Computed values

r2SCAN+rVV10 predicts that zinc blende AlN with Be on 8.33% of the cation sites and Ti on 8.33% of the cation sites (stress-free, one quasi-random Al40Be4Ti4N48 cell) has a mean net Bader charge of Al of 2.49 e, a mean net Bader charge of Ti of 2.02 e, a mean net Bader charge of Be of 1.73 e and a mean net Bader charge of N of -2.39 e.

HSE predicts that Ga_Hf–Ti_Hf in HfZrO₄ in No. 7 (atomically ordered alloy, global-minimum geometry for each charge state q) (remark: the pair may not be bound; its two charges lie on unlike sites or axes; not checked against measurements) has an E(2-/-) - E_VBM of 3.98 eV, a pressure dependence of the (-1/-2) level above E_V, d(E_T − E_V)/dP of 14 meV/GPa and a pressure derivative of the (-1/-2) level depth below the conduction-band minimum of -3 meV/GPa.

PBEsol on r2SCAN+rVV10 geometries gives a (100) superlattice of anatase TiO2 and GeO2 (2 and 1 cation planes in turn, stress-free, space group Imma, the ideal anatase cell's axes) (remark: not checked against measurements) an average Born effective charge of O along the a axis of -2.77 e, a ⟨Z*_bb⟩ of O of -2.82 e and a mean cc component of the Born effective charge tensor of O of -2.49 e.

transition-state theory on r2SCAN+rVV10 gives a single Au adatom at a B step (with a triangular microfacet) of Ag(111) (remark: this method missed its lab check on barriers; the prefactor is assumed, and may be tenfold off) a rate constant k(25 °C) per path for descent of the step by the exchange mechanism of 8.6e+09 s⁻¹ and a rate constant k(100 °C) per path for descent of the step by the exchange mechanism of 2.3e+10 s⁻¹.

HSE06 ΔSCF on r2SCAN+rVV10 geometries predicts that a Cl atom (bonded to Hf, and to Si of the surface; one of 2 alike) of intact adsorbed HfCl4 on bare β-Si₃N₄ (101̄0) surface (at a coverage of 0.76/nm²) (remark: not checked against measurements; partly dissociated, with a bond stretched by over 18%; at best metastable, as a reacted form is lower) has an E_B(Cl 2p3/2) − E_B(Cl 2p3/2, Cl bonded to Hf in HfCl₄ gas) of 0.09 eV.

PBEsol on HSE06 geometries gives Al_Zr–Hᵢ in monoclinic ZrO₂ (charge +1, spin 1/2, about C1 symmetry, nucleus: O with 1 Al at 1.98 Å and 3 Zr at 2.22 to 2.70 Å, 2.47 Å from the atom with the most spin) (remark: a lower, rearranged state exists) an isotropic ¹⁷O hyperfine constant A_iso of -14.3 MHz, an anisotropic part b of the ¹⁷O hyperfine interaction (A∥ = a_iso + 2b) of -23.7 MHz and a Voronoi spin population of the atom of 0.156 electrons.

DD-PBE0 on HSE06 geometries predicts that Ba_Hf–Ti_Hf in monoclinic HfO₂ in No. 14 (charge -1, spin 1/2, about C1 symmetry, nucleus: O with 3 Hf at 2.05 to 2.11 Å, 2.59 Å from the atom with the most spin) (remark: this charge is never the stable one) has an isotropic ¹⁷O hyperfine constant A_iso of -8.34 MHz, an anisotropic part b of the ¹⁷O hyperfine interaction (A∥ = a_iso + 2b) of -5.03 MHz, a ¹⁷O C_Q of -0.68 MHz and a Voronoi spin population of the atom of 0.028 electrons.

DD-RSH-CAM gives Cd_Al in GaAl₃P₄ in No. 215 (chemically ordered alloy) a shortest Cd–P bond length, q = 0 of 2.49 angstrom, a distance of the Cd atom from the lattice site, charge 0 of 0.09 angstrom, a shortest Cd–P bond length, q = -1 of 2.52 angstrom and a distance of the Cd atom from the lattice site, charge -1 of 0.01 angstrom.

r²SCAN predicts that an In dangling bond (backed by two As and one O) with added Cl near the interface of Al2O3 on In-terminated InAs(001) (0.5 Å into the InAs from interface 2, the lower cation-terminated (001) face of InAs against Al2O3) (remark: one site in one model; the site was built around H, so may be tight; a lower structure may be missing; includes a wider rearrangement of the stack; not checked against measurements) has an energy released on binding a free Cl atom, with the defect in charge state 0 both before and after of 2.75 eV.

HSE06 on r2SCAN geometries gives a Ga atom (bonded to 4 O; 2.97 Å from the defect) at interstitial H (charge -1; as a hydroxyl; nearest metals Zn at 2.3 Å, Zn at 2.4 Å, In at 3.0 Å, Ga at 3.0 Å and In at 3.0 Å) in amorphous InGaZnO₄ generated with a cooling rate of 270 K/ps (remark: such values missed their lab check; a learned potential made the glass; metals trap two of the electrons, and in HSE06 such forms are almost never as stable as charge +1) a quadrupole interaction constant C_Q of the ⁷¹Ga nucleus of 16.1 MHz.

RPBE//rev-vdW-DF2 gives the cleavage of SiH₄* into SiH₃* and H* on the (100) face of Co/Si-terminated CoSi predosed with 1.3 iPr-amd per square nanometre (1.56 nm² cell, iPr-amd: N,N'-diisopropylacetamidinate) (remark: the saddle has no imaginary mode on a rigid slab; the saddle is mainly another motion than the bond's breaking) a reverse barrier height, E_b,rev, from products at infinite separation on the surface of 0.51 eV and an E_TS − E(gas-phase reactant) of -0.24 eV.

HISS gives P_Ge–V_Ge in Ge (net spin moment: 0 μB for charge -1, 1 μB for charge -2) (remark: the spin is unsure; such barriers missed their lab check, and real ones can be far lower) an E_b,n (classical, CC diagram, q = -1 before capture) of 0.28 eV and a ΔE_b for e⁻ capture (Marcus), initial charge state -1 of 0.35 eV.

r2SCAN+rVV10 on rev-vdW-DF2 geometries predicts that an ordered monolayer of the phosphonic acid C6H7O3P (R-PO(OH)2 → RPO3H* + H*, R = phenyl, H* on a surface anion) on bare tetragonal SrTiO3(001), TiO2-ended (coverage 4.95 molecules nm⁻², 3 per surface cell) (remark: this kind of calculation missed its lab check; such changes were mostly too negative; not every molecule is bonded to the surface; protons moved, so the layer isn't quite the equation's product) has a work function change upon coating (vacuum level shift, no band bending) of -1.04 eV.

HSE06 on r2SCAN geometries gives an O atom (bonded to 1 In and 3 Zn; 3.51 Å from the defect) at an O vacancy with one H 2.4 Å away (charge -1; as H on metal; the missing O was bonded to 1 In and 3 Zn; the metals nearest to the vacant site are In at 1.7 Å, Zn at 1.8 Å, Zn at 2.0 Å, Zn at 2.3 Å and In at 3.3 Å) in amorphous In-Zn oxide (In:Zn = 1:3) (remark: such values missed their lab check; a learned potential made the glass; it may ionize in a larger cell; metals trap two of the electrons, and in HSE06 such forms are almost never as stable as charge +1) a C_Q (e²qQ/h) of ¹⁷O of 2.35 MHz.

RPBE on rescaled PBEsol geometries gives the (5 -1 1) surface of Co in Fm-3m (unreconstructed, vicinal to (100)) (remark: not checked against measurements) a surface energy of 2.29 J/m2.

PBEsol on HSE06 geometries predicts that Ga_In–Fᵢ in c-In₂O₃ (charge 0, spin 1/2, on the In site with 6 O at a mean 2.18 Å, about C1 symmetry, nucleus: O with 1 Ga at 1.95 Å and 2 In at 2.24 to 2.32 Å, with the most spin) has an isotropic ¹⁷O hyperfine constant A_iso of -30.1 MHz, an anisotropic part b of the ¹⁷O hyperfine interaction (A∥ = a_iso + 2b) of -101 MHz, a ¹⁷O C_Q of -8.82 MHz and a Voronoi spin population of the atom of 0.669 electrons.